Calculated properties

Compound; Symmetry; Case; Functional; Calculated band gap Eg [eV]
Nb3Cu; Pm-3n; on the lattice of Nb3Au; HSE; 0.00
Ba2IrCuAl4; Amm2, #38; +1.2% biaxial strain in the (100) plane; GGA-PBEsol; 0.00
Hf4WSe6Te4; P3m1, #156; -; HSE; 0.00
La2CoSn; Pnma, #62; -; AM05; 0.00